Calculated properties

Al5Rh4Ta (space group P4/mmm), substrate: TiN(001); r²SCAN; epitaxial strain on TiN(001) (best simple match) 1.3 %; lattice mismatch strain on TiN(001) (best symmetry-preserving match) 1.3 %; lattice mismatch strain with TiN(001) for the best simple match that retains symmetry 1.3 %; minimum matching area on TiN(001) within 2% lattice mismatch 9.00 Å²